Crystal, Space group, Theory, Result
In4Sn5, C2/m, r²SCAN, resistivity–mean free path product along the worst axis 17.8 ×10⁻¹⁶ Ω m²
RbUO3Cl, "P2_1/m, monoclinic", r²SCAN, EFG tensor eigenvalue Vzz for Cl -5.65 ×10²¹ V/m²; η of the EFG at Cl 0.36; magnitude of e²qQ/h at the Cl site 11.2 MHz; highest zero-field quadrupole resonance frequency of the Cl nuclei 5.70 MHz
MgAg5Ga6, C2/m, r²SCAN, Ag 4d contribution to N(EF) in states per eV per Ag atom 0.058; Ga 4s contribution to N(EF) in states per eV per Ga atom 0.090; Ga 4p contribution to N(EF) in states per eV per Ga atom 0.35
Yb(H2PO2)3, "C2/m, monoclinic", r2SCAN+rVV10, density 3.15 g/cm^3